DFT results

Within transition-state theory on r2SCAN+rVV10, trimethylindium adsorbed on a full inhibitor layer of butanethiol (bound by BuSH + OH* → C4H9S* + H2O; 3.3 per nm²), less one molecule per cell, on non-crystalline HfO2 with 6.7 surface OH groups per square nanometer (1.19 nm² cell, gas at 10 Pa) (remark: not checked against measurements; one patch of a glass that a learned potential made; with estimated vibrations) is found to have a log10(equilibrium coverage) of the molecularly adsorbed species at 250 °C, as a fraction of sites and with reactions neglected of -4.6.
Within r2SCAN+rVV10, the reaction O-[C3H9Si]* + NiCp2 → O-Ni(C5H5)* + [C3H9Si]C5H5 (NiCp2 = bis(cyclopentadienyl)nickel) at a full inhibitor layer of (dimethylamino)trimethylsilane (bound by SiMe3(NMe2) + H* → SiC3H9* + C2H7N; 2.8 per nm²) on amorphous SiO2 with 4.1 OH per nm² (1.45 nm² cell) (remark: one patch of a glass that a learned potential made; the slab has a lower form) is found to have an interatomic distance between the reacting silicon and carbon atoms at the transition state of 2.38 Å, an interatomic distance between the reacting nickel and oxygen atoms at the transition state of 2.09 Å, an interatomic distance between the reacting silicon and oxygen atoms at the transition state of 1.97 Å, a shortest reacting Ni–C distance at the TS (of 5) of 2.09 Å and a transition-state Ni···C separation, maximum of 5 reacting pairs of 3.50 Å.
Within r2SCAN+rVV10, tetrakis(dimethylamido)hafnium adsorbed on a full inhibitor layer of pyridine (bound by pyridine → C5H4N* + H*; 2.0 per nm²) on amorphous MoO3 slab with a surface OH density of 4.1 per nm², modeling the native oxide on molybdenum (1.46 nm² cell) (remark: not checked against measurements; one patch of a glass that a learned potential made) is found to have an energy change on adsorption of the intact molecule (negative if bound) of -1.04 eV.
Within transition-state theory on rev-vdW-DF2//r2SCAN+rVV10, the reaction InCp → In* + C5H5* (InCp = (cyclopentadienyl)indium) at a full inhibitor layer of (dimethylamino)trimethylsilane (bound by SiMe3(NMe2) → SiC5H14N* + ½ H2; 2.0 per nm²) on clean Mo(110) surface (1.54 nm² cell, gas at 10 Pa) (remark: not checked against measurements; a higher saddle may lie on the way; from a constrained structure, not a true saddle; the inhibitors move aside, over an unknown barrier; the top may be a constrained point on the way into the layer; with estimated vibrations) is found to have a log10 k_fwd (k_fwd in s⁻¹, adsorbed reactant) at 250 °C of 5.9.
The reaction [C5HF6O2]* + HfCl4 → Cl* + [C5HF6O2]HfCl3* at a full inhibitor layer of hexafluoroacetylacetone (enol) (bound by Hhfac → C5HO2F6* + ½ H2; 2.7 per nm²) on bare Cu(111) (1.48 nm² cell, gas at 10 Pa) was studied in transition-state theory on r2SCAN+rVV10 (remark: not checked against measurements; a higher saddle may lie on the way; a product has no bond to the surface, and might desorb; from a constrained structure, not a true saddle; the top may be a constrained point on the way into the layer; with estimated vibrations), where its log10 of the site-normalized net reaction rate in s⁻¹ at 150 °C, with competing channels neglected equals -2.5, its log10 of the site-normalized net reaction rate in s⁻¹ at 250 °C, with competing channels neglected equals -2.0 and its log10 of the site-normalized net reaction rate in s⁻¹ at 350 °C, with competing channels neglected equals -1.8.
Within transition-state theory on r2SCAN+rVV10, the reaction O-H* + SiMe3(NMe2) → O-SiMe3* + HNMe2 (SiMe3(NMe2) = (dimethylamino)trimethylsilane) on non-crystalline Al2O3 with 7.2 surface OH groups per square nanometer (1.11 nm² cell, gas at 10 Pa) (remark: this method missed its lab check on sticking probabilities; one patch of a glass that a learned potential made; the saddle may be that of another motion; the slab has a lower form) is found to have a log10 of the rate constant of the reverse reaction in s⁻¹ at 250 °C of -2.8.
The reaction [C4H9S]* + TiBr4 → Br* + [C4H9S]TiBr3 at a full inhibitor layer of butanethiol (bound by BuSH → C4H9S* + ½ H2; 5.6 per nm²) on clean TiN(100) surface (1.78 nm² cell, gas at 10 Pa) was studied in transition-state theory on rev-vdW-DF2//r2SCAN+rVV10 (remark: not checked against measurements; a higher saddle may lie on the way; from a constrained structure, not a true saddle; the reference layer relaxed to a lower form; the top may be a constrained point on the way into the layer; with estimated vibrations), where its E_a(from adsorbed state, 400 °C) in the Arrhenius rate law equals 3.21 eV, its log10 k_fwd (k_fwd in s⁻¹, adsorbed reactant) at 400 °C equals -12.0 and its log10 of the fraction of impinging molecules that react at 400 °C equals -27.2.
Within rev-vdW-DF2//r2SCAN+rVV10, the reaction Hf(NMe2)4 → Hf(NMe2)3* + NMe2* (Hf(NMe2)4 = tetrakis(dimethylamido)hafnium) at a full inhibitor layer of butylsilane (bound by SiH3(nBu) → SiC4H10* + H2; 6.3 per nm²), less one molecule per cell, on clean Ru(0001) surface (1.57 nm² cell) (remark: not checked against measurements; a surface atom is drawn up, over an unknown barrier; from a constrained structure, not a true saddle; the reference layer relaxed to a lower form) is found to have a ΔE_TS (vs. separated reactants) of 6.27 eV, an activation energy E_a referenced to the adsorbed state of 6.83 eV and a TS energy on the inhibited surface relative to that on the uninhibited surface, each at its best site of 8.83 eV.
The reaction HfCl4 → HfCl3* + Cl* at a full inhibitor layer of CF3C2H4SH (bound by CF3C2H4SH → C3H4SF3* + ½ H2; 6.1 per nm²) on clean W(110) surface (1.48 nm² cell) was studied in r2SCAN+rVV10 (remark: not checked against measurements; a product has no bond to the surface, and might desorb; includes a rearrangement of the surface; the inhibitors move aside, over an unknown barrier), where its final-state energy with products adsorbed, relative to reactants at infinite separation equals 0.47 eV.
The reaction [C4H9O3P]H* + Ru(EtCp)2 → [C4H9O3P]Ru(EtCp)* + EtCpH (Ru(EtCp)2 = bis(ethylcyclopentadienyl)ruthenium) at a full inhibitor layer of butylphosphonic acid (bound by BuPO3H2 + H* → PC4H10O3* + H2; 5.1 per nm²), less one molecule per cell, on Si(100)-(2×1):H with one H per dimer atom (1.18 nm² cell, gas at 10 Pa) was studied in transition-state theory on HSE06-D3(BJ)//r2SCAN+rVV10 (remark: not checked against measurements; with estimated vibrations), where its log10(k_des/s⁻¹) of the gaseous product at 250 °C equals 12.9.
Within rev-vdW-DF2//r2SCAN+rVV10, the reaction Ru(CO)3(dmbd·H)* + H2 → RuH(CO)3* + dmbd·H2 on amorphous WO3 with 4.1 OH per nm² (a model of tungsten's native oxide), carrying the product of O-H* + Ru(dmbd)(CO)3 → O-Ru(CO)3(dmbd·H)* (1.46 nm² cell) (remark: not checked against measurements; one patch of a glass that a learned potential made; the gaseous product is hardly bound there) is found to have a final-state energy with products adsorbed, relative to reactants at infinite separation of 0.43 eV.